Calculated properties

IGZO (InGaZnO<sub>4</sub>) in P2/m, Re atom occupying a Ga lattice site (ReGa), Ga and Zn ordered in rows, charge +3, spin 1/2, about Cs symmetry, nucleus: Re with 5 O at 1.79 to 2.08 Å, part of the defect and with the most spin
functional: DD-PBE0 on HSE06 geometries
remark: transition-metal guests' couplings missed their lab check; the orbital term is left out, and may be large
axial ¹⁸⁷Re hyperfine coupling b (A∥ = a + 2b): -228 MHz